| Compound | Space group | Case | Functional | Remark | Result | experiment |
|---|---|---|---|---|---|---|
| Ru-Co-Cu-Al compound RuCo$_{2}$CuAl$_{4}$ | P4/mmm, no. 123 | - | r2SCAN | - | lattice constant a 4.110 Å; lattice constant c 5.777 Å | - |
| Ga$_{5}$P$_{4}$Sb (010) | Cm, no. 8 | d$_{slab}$ = 3.9 Å | PBEsol | - | surface energy 0.6 J/m² | - |
| In$_{3}$Ga$_{2}$Te$_{3}$Se$_{2}$ (100) | I4/mmm, no. 139 | d$_{slab}$ = 4.2 Å | PBEsol | - | surface energy 0.2 J/m² | - |
| cesium indium bromide (CsInBr$_{3}$) | P-1, no. 2 | - | sX-LDA | - | calculated smallest direct gap 3.336 eV | - |
| Hf$_{3}$Zr$_{2}$C$_{3}$N$_{2}$ | Cm, no. 8 | substitutional phosphorus impurity at the carbon site (site 3 of 3), on 1 of 9 sublattice sites | PBEsol | - | density of states within about 0.4 eV of the Fermi level 0.239 states/eV per atom | - |
| zirconium cobalt nickel antimonide (Zr$_{2}$CoNiSb$_{2}$) | I-42d, no. 122 | - | MACE-MPA-0 (machine-learned potential) | - | bulk modulus 166 GPa | - |
| strontium magnesium palladium silicide (Sr$_{2}$MgPd$_{4}$Si$_{3}$) | P-4m2, no. 115 | - | HSEsol | - | density of states within about 0.4 eV of the Fermi level 0.398 states/eV per atom | - |
| C15 TaV$_{2}$ | - | substitutional cadmium impurity at the vanadium site, on 1 of 16 sublattice sites | r²SCAN+rVV10+SOC | - | density of states within about 0.4 eV of the Fermi level 0.850 states/eV per atom | - |
| Au-Cu compound Au$_{5}$Cu$_{3}$ | P4/mmm, no. 123 | (110) surface plane, d$_{slab}$ = 10.0 Å | r²SCAN+SOC | - | work function 4.9 eV | - |
| PbO2 | Pnma | Pt substituting for Pb, 1 in 8 | LDA | doubtful: the average over energy may be far from the value at the Fermi level itself, and can even change the other way | density of states within about 0.4 eV of the Fermi level 0.285 states/eV per atom | - |
| Ga$_{2}$AsSb (100) | P2$_{1}$, no. 4 | d$_{slab}$ = 7.6 Å | HSE06 | - | calculated band gap 0.4 eV | bulk GaAs0.5Sb0.5 (alloy, F-43m): band gap = 0.81 eV |
| LaTa2Fe3 | P4/mmm | - | AM05 | - | density of states within about 0.2 eV of the Fermi level 0.858 states/eV per atom | - |
| Pd-Cu-Al compound Pd$_{2}$CuAl$_{3}$ | P-3m1, no. 164 | (11-20) surface plane, d$_{slab}$ = 6.4 Å | r2SCAN | - | work function 4.9 eV | - |
| trigonal Na$_{3}$InCl$_{6}$ (0001) | - | d$_{slab}$ = 12.4 Å | HSE12s | - | calculated band gap 5.6 eV | - |
| Li$_{4}$OBr$_{2}$ (100) | I4/mmm, no. 139 | d$_{slab}$ = 3.9 Å | r²SCAN+D3(BJ)-ATM | - | electron affinity 1.5 eV | - |
| CdSiP2 | I-42d | Ni substituting for Si, 1 in 8 | PBEsol | - | substitution energy 1.7 eV | - |
| Nb3SiN | Cmcm | (110) surface, 9.4 Å film | PBEsol | - | work function 3.8 eV | - |
| strontium iron rhodium arsenide (SrFeRhAs$_{2}$) | I-4m2, no. 119 | (100) surface plane, d$_{slab}$ = 6.0 Å | PET-OMat-S (machine-learned potential) | - | surface energy 1.0 J/m² | - |
| Ca2Rh3Zn | R-3m | neutral Rh-on-Zn antisite, 24-atom cell | PBEsol | - | density of states within about 0.4 eV of the Fermi level 0.770 states/eV per atom | - |
| Mn-Fe-Pt-Ni compound MnFePtNi$_{9}$ | Amm2, no. 38 | - | r2SCAN | - | net magnetic moment 1.1 μB per atom | - |
| Cd3Se2Te | Fdd2 | neutral Cd vacancy (site 3 of 3), 24-atom cell | r²SCAN+rVV10 | doubtful | net spin moment of the cell 0.487 μB; largest spin moment on one atom 0.107 μB | - |
| InSn2Se4 | I-42d | - | PET-MAD-S 1.6 (machine-learned potential) | - | formation energy -0.5 eV per atom | - |
| La-Pd compound La$_{3}$Pd | - | (100)-oriented slab, thickness ≈ 7 Å | vdW-DF-cx | - | work function 2.2 eV | - |
| scandium bismuth oxide (ScBiO$_{3}$) | P2$_{1}$/c, no. 14 | (001) surface plane, d$_{slab}$ = 7.5 Å | HSE06 | - | calculated smallest direct gap 4.638 eV | - |
| Ti-Ru compound Ti$_{3}$Ru | Fm-3m, no. 225 | (110) surface plane, d$_{slab}$ = 8.8 Å | PBEsol+DMFT | - | largest lasting moment of a d shell in the paramagnet 0.823 μB; largest instantaneous moment of a d shell 1.847 μB; mass enhancement of the quasiparticles 1.425 | - |
| MgZr2 | C2/m | - | r²SCAN+SOC | - | density of states within about 0.4 eV of the Fermi level 0.748 states/eV per atom | - |
| Ba-Mg compound Ba$_{4}$Mg$_{3}$ | Cmmm, no. 65 | substitutional lead impurity at the magnesium site, on 1 of 12 sublattice sites | PBEsol | - | substitution energy -1.1 eV | - |
| stannite-type Cu$_{2}$CdSnSe$_{4}$ | - | substitutional phosphorus impurity at the selenium site, on 1 of 16 sublattice sites | optPBE-vdW | doubtful: it includes the strain energy of another functional's geometry | substitution energy 0.9 eV | - |
| lithium zinc nitride (Li$_{4}$ZnN$_{2}$) | R-3m, no. 166 | - | r2SCAN | - | mean electron effective mass 0.62 electron masses | - |
| Mg-Pt-Ga compound MgPt$_{2}$Ga | P6$_{3}$/mmc, no. 194 | - | PET-OMat-S (machine-learned potential) | without LO-TO splitting | highest zone-center phonon frequency 248 cm⁻¹ | - |
| La-Cu-Ga compound La$_{2}$Cu$_{2}$Ga | P4/mbm, no. 127 | substitutional germanium impurity at the gallium site, on 1 of 6 sublattice sites | PBEsol | - | substitution energy -0.4 eV | - |
| radium beryllium phosphide (RaBe$_{2}$P$_{2}$) | I4/mmm, no. 139 | (100) surface plane, d$_{slab}$ = 11.3 Å | HISS | doubtful: it includes the strain energy of another functional's geometry | surface energy 0.8 J/m² | - |